Calculated properties

bare InN(10-10), reaction GaCl3(g) → GaCl2* + Cl* (dissociative adsorption; GaCl2 goes to the N atom and Cl to the In atom) at two bonded surface atoms (bare In and bare N), 1.61 nm² cell; r²SCAN+rVV10; ZPE correction to the adsorption energy of the unreacted adsorbed state 0.04 eV
fluorinated monoclinic HfO2(001), with 7.6 bridging F per nm², N atom (bonded to 2 H and N, and to Hf of the surface; donating an H bond to F; one of 2 alike) of intact adsorbed N2H4, coverage 0.95 per nm²; PBEsol ΔSCF on r²SCAN+rVV10 geometries (remark: not checked against measurements; one of several forms of this termination; the surface is metastable, as it has a lower form); N 1s core-level shift with respect to N bound to 2 H and another N in gaseous N2H4 1.06 eV
amorphous gallium zinc oxide with an atomic Ga:Zn ratio of 1:5, O atom (bonded to 1 Ga and 2 Zn; 3.70 Å from the defect) at an O vacancy (charge 0; the missing O was bonded to 4 Zn; nearest metals Zn at 1.5 Å, Zn at 1.8 Å, Zn at 1.9 Å, Zn at 2.5 Å and Zn at 3.3 Å); DFT (r2SCAN) (remark: not checked against measurements; a learned potential made the glass; with the core hole its sign may differ); O 1s BE shift (initial state only) vs. mean O BE of the defect-free film 0.28 eV; initial-state chemical shift of the O 1s XPS binding energy from the same atom's defect-free value 0.03 eV
Rh(100) surface carrying 0.9 adsorbed iodine atoms per nm², with no termination before adsorption, 1.15 nm² cell; r²SCAN+rVV10 (remark: its electronic state is in doubt); number of back bonds broken in the simulation cell 0